Calculated properties

Q: What does PBEsol give for the (010) HgCd<sub>5</sub>Se<sub>3</sub>Te<sub>3</sub> surface (Cm, No. 8) (6.7 Å film)?
A: The IP is 5.33 eV.

Q: What does LDA give for a 2D slab of MnGeCl<sub>6</sub> (R3, No. 146) (1 layer)?
A: The IP is 6.08 eV.

Q: What does HSE06@PBE give for the (010) GeSiO<sub>4</sub> surface (P2<sub>1</sub>/c, No. 14) (4.3 Å film)?
A: The IP is 10.04 eV.

Q: What does PBE0@PBE give for a 2D slab of BiSbTe<sub>3</sub> (P2/m, No. 10) (1 layer)?
A: The IP is 5.58 eV.